Within PET-OMAD-S (machine-learned potential), Y2O2Se (P-3m1) (uniaxially strained by -3% along [11-20], zero transverse strain) is found to have a ΔE vs. the undeformed cell of 9.576 meV/atom and a σ_uniaxial (tensile > 0) of -6.246 GPa.

Mo2Ru3Ni (P-6m2) (+6.75% shear strain between [11-20] and [1-100]) was studied in HISS, where its calculated band gap Eg equals 0.00 eV.

SnHgAsSb (I212121) was studied in r²SCAN (remark: doubtful: two programs disagree under PBEsol), where its volume per atom equals 31.7 Å3/atom.

ErMo5 (P4/mmm) was studied in PBEsol, where its formation enthalpy equals 0.14 eV/atom.